[PET-OMat-S (machine-learned potential)] Co₄FeNi (space group P3m1, trigonal): heat of formation = 0.02 eV atom⁻¹
[PET-OMat-S (machine-learned potential)] Ag₂CoCu (space group R3m, rhombohedral): heat of formation = 0.24 eV atom⁻¹
[DFT-PBEsol] As₂C₃Hf₈N₃ (space group P3̄m1, trigonal): heat of formation = -1.37 eV atom⁻¹
[DFT (r2SCAN)] PuSb (space group Fm-3m): heat of formation = -1.05 eV atom⁻¹ [observed: formation enthalpy -150 kJ/mol (298 K)]
[DFT (r2SCAN)] GaInN₈Sc₆ (space group C2, monoclinic): heat of formation = -1.64 eV atom⁻¹
[hybrid DFT (HSE06)] CsPdRbSe₂ (space group Imm2, orthorhombic) (remark: doubtful: it includes the strain energy of another functional's geometry): heat of formation = -1.03 eV atom⁻¹
[vdW-DF3-opt1] Ta7Ir6 (space group R-3m) (remark: doubtful: it includes the strain energy of another functional's geometry): heat of formation = -0.51 eV atom⁻¹
[DFT (r2SCAN)] NiPtSi (space group P4/nmm, tetragonal): heat of formation = -0.66 eV atom⁻¹